Gd on Ti's site in anatase TiO2 (I41/amd) was studied in hybrid DFT (HSE06) (remark: this charge state isn't settled), where its Gd–O nearest-neighbour bond length for charge -1 equals 2.15 Å and its Gd off-site displacement, q = -1 equals 0.00 Å.